DFT results

Task: estimate the DFT-r2SCAN result for Pd3PtAl4 [R3].
Answer: mean Bader effective charge QB of Pd -1.72 e, mean Bader effective charge QB of Pt -2.64 e and mean Bader effective charge QB of Al 1.95 e